Computed values

Q: What does r²SCAN give for carbon in an interstitial position (C_i) in ZB gallium arsenide (defect charge 0, Cs symmetry, near-C2v geometry) (remark: the ground state's spin is unsure)?
A: The C–As bond length at the defect (64-site supercell, single k-point) is 1.838 Å and the total magnetic moment (spin contribution) is 2 μB.